First-principles data

formula; symmetry; case; theory; remark; result
Na2TlAsSe4; I-42m; -; DFT-PBEsol; -; "one-third of the trace of the high-frequency dielectric tensor 6.961; zero-frequency electronic refractive index (directional average) 2.638"
MoCo2; Immm; -; PET-OMat-S (machine-learned potential); -; "arithmetic mean of the Voigt and Reuss shear moduli 98.34 GPa; Young's modulus E in the Hill approximation 256.7 GPa; Poisson's ratio from the Hill-averaged bulk and shear moduli 0.305; longitudinal wave velocity of the polycrystalline aggregate 5.995 km/s; shear sound speed (polycrystalline) 3.174 km/s; θD^el 459.8 K"
BaB₂GeO₆; R3̄, #148; -; DFT-r2SCAN; doubtful; mh* (harmonic average over directions) 2.313 m_e
Sc₂HfAlN; P4/mmm, #123; -; DFT-PBEsol; -; resistivity ρ at 300 K 23 micro-ohm cm
PbSe2; Pa-3; -; PET-OMAD-S (machine-learned potential); -; volume per atom 30 Å^3/atom
MgSe₂; C2/m, #12; -; DFT (LDA); doubtful: it includes the strain energy of another functional's geometry; total-energy difference E − E_Pnnm 70.35 meV/atom
Hf₂GaC; R3̄m, #166; -; DFT-PBEsol; -; "ωp ∥ c 2.725 eV; direction-averaged ρλ 17.06 10⁻¹⁶ Ω m²; bulk resistivity × MFP, basal plane 13.13 10⁻¹⁶ Ω m²; c-axis resistivity–mean free path product 42.46 10⁻¹⁶ Ω m²; total-energy difference E − E_P63/mmc 17.46 meV/atom; Poisson's ratio from the Hill-averaged bulk and shear moduli 0.229"
Mg₂Hg₃STe₄; R3m, #160; -; r2SCAN+SOC; -; E_form -0.5 eV atom⁻¹
MgCdO₂; Pmmn, #59; -; DFT-PBEsol; -; "lowest zone-center optical phonon frequency (negative if imaginary) 92.20 cm^-1; one-third of the trace of the high-frequency dielectric tensor 4.813; zero-frequency electronic refractive index (directional average) 2.194"
Ta₂RhRu; P4/mmm, #123; -; DFT (LDA); -; density of states within about 0.2 eV of the Fermi energy 1.019 states/eV per atom
Ga₃PAsSb; Imm2, #44; -; MS0; -; theoretical minimum direct energy gap 0.562 eV
VWGe; P6̄2m, #189; -; HSE03; -; theoretical band-gap energy 0.0 eV
Sr₅MgO₆; C2/m, #12; -; r2SCAN+D3(BJ)-ATM; -; "lowest zone-center optical phonon frequency (negative if imaginary) -74.05 cm^-1; one-third of the trace of the high-frequency dielectric tensor 3.535; zero-frequency electronic refractive index (directional average) 1.880"
LiFeI₄; I4̄, #82; -; DFT-r2SCAN; -; "longitudinal wave velocity of the polycrystalline aggregate 1.742 km/s; shear sound speed (polycrystalline) 0.998 km/s; θD^el 96.31 K"
PtS₂Cl₂; C2/m, #12; +0.8% strain applied along the [010] axis; rVV10; -; lowest zone-center optical phonon frequency (negative if imaginary) 96.05 cm^-1
NaGaGeO₄; I4̄, #82; -; DFT (LDA); -; volume per atom 13 Å^3/atom